Simulation summary

[r²SCAN+SOC] LaYAgCu [F-43m, No. 216], (110) surface, t_film = 12.7 Å: surface energy = 0.9 J/m²
[N12] Fe3Co2Pd4Ni3 [Pmm2, No. 25], neutral palladium-on-cobalt antisite defect (PdCo) (next to 2 Co, 4 Fe and 6 Pd), cell size N_atoms = 48: density of states within about 0.4 eV of the Fermi level = 0.917 states/eV per atom, spin polarisation near the Fermi level = -64.13 %, net spin moment of the cell = 58.95 μB, largest spin moment on one atom = 2.937 μB
[SCAN+rVV10] Mg3Y3CuGe2 [P-62m, No. 189], neutral interstitial hydrogen (H(i)), cell size N_atoms = 27: density of states within about 0.4 eV of the Fermi level = 0.381 states/eV per atom
[optB88-vdW] HfZrSe2Te2 [P-3m1], neutral Zr vacancy, 48-atom cell, from the pure elements (remark: doubtful: it includes the strain energy of another functional's geometry): formation energy = 5.0 eV
[PBEsol] LaYBi [P4/nmm, No. 129]: volume = 31 Å³ per atom
[r2SCAN] Ga3AlSb4 [I222]: lattice constant a = 3.150 Å, lattice constant b = 7.712 Å, lattice constant c = 15.45 Å
[r2SCAN] D03 Fe3Ge, substitutional chromium impurity at the iron site (CrFe) (next to 8 Fe), 1-in-24 replacement: lattice constant a = 5.760 Å, mean distance from the doped site to its 8 nearest neighbours = 2.531 Å, change in volume per atom = 0.406 %
[PBEsol] Al3N2P [Cm, No. 8], neutral nitrogen-site vacancy (VN) (site 1 of 4), 36-atom cell, μ_i = μ_i(pure element): formation energy = 4.1 eV